According to LDA, Cd(Sn) (site 1 of 8) in AuCuSn2 [P3m1] (1 out of 24) has a density of states within about 0.4 eV of the Fermi level of 0.348 states/eV per atom.
At the r²SCAN level, Hf2MnIr [P4/mmm] shows a density of states within about 0.4 eV of the Fermi level of 0.318 states/eV per atom.